With HSE06 ΔSCF on r2SCAN+rVV10 geometries, we obtain for a surface O atom (bonded to H and Si, and to Al of the adsorbate; donating an H bond to O; 0.1 Å below the adsorbate-free surface's top heavy atom) beside the adsorbed product of the step O-AlMe(OiPr)* + NH3 → O-Al(NH2)(OiPr)* + CH4 (earlier: AlMe2(OiPr) monomer binds at O-H and loses Me as CH4) on α-cristobalite SiO₂ (101) with silanol number αOH = 4.9 nm⁻² (single silanols) (coverage 0.61 per nm²) (remark: its lab check passed, but had no case like this; the product may have lower forms) a binding energy Eb of the oxygen 1s level with respect to the vacuum level of the surface without adsorbates (calibrated to one measured line) of 539.99 eV and an O 1s CLS relative to the substrate component of 2.04 eV.